Calculated properties

We ran DFT-r2SCAN on La2PdAs (Cmcm) and found that its density of states within about 0.2 eV of the Fermi level is 0.642 states/eV per atom.